Formula, Symmetry, Method, Calculated E_g [eV]
orthorhombic SnMg₂GeN₄, "Pmn2₁, orthorhombic", DD-RSH-CAM, 3.3
orthorhombic Rh₄SrBaGe₂As₂, "Amm2, orthorhombic", HISS, 0.0